Calculated properties

Crystal, Symmetry, Method, Remark, Result
Pa2F9, I-43m, r²SCAN, -, PDOS(E_F) of protactinium 6d orbitals per eV per atom of Pa 0.016; PDOS(E_F) of protactinium 5f orbitals per eV per atom of Pa 3.37; PDOS(E_F) of fluorine 2p orbitals per eV per atom of F 0.035
Mn3NiRh2As3, Amm2, r²SCAN, -, net spin moment 0.00 μB/atom
Fe5IrAl6, No. 65, r²SCAN, -, Fermi-level density of states 0.28 per eV per atom
Zr6MoRu5, No. 65, r²SCAN, -, "number of electrons in occupied 4d states per Zr atom 2.9; zirconium 4d band centre (filled states only, Fermi level at zero) -2.38 eV; number of electrons in occupied 4d states per Mo atom 5.5; molybdenum 4d band centre (filled states only, Fermi level at zero) -1.37 eV; number of electrons in occupied 4d states per Ru atom 7.4; ruthenium 4d band centre (filled states only, Fermi level at zero) -2.39 eV"
Ti2Co2Sn, R-3m, r²SCAN, "metallic, and in good metals electrons carry most of the heat", B/G ratio 1.81; speed of longitudinal sound waves 5.59 km/s; sound velocity v_T (shear mode) 3.15 km/s; average elastic wave velocity v_m 3.51 km/s; Θ_D 428 K; minimum lattice thermal conductivity κ_min 1.1 W/m·K
Mg3Te4O11, P-1, r²SCAN, -, non-SOC r2SCAN band gap 3.39 eV
SrPt5Al2, Immm, r²SCAN, -, electronic density of states N(E_F) with SO coupling 0.31 per eV per atom
La3Pt4In2Ge2, No. 164, r²SCAN, -, "number of electrons in occupied 4p states per Ge atom 3.0; germanium 4p band centre (filled states only, Fermi level at zero) -2.60 eV"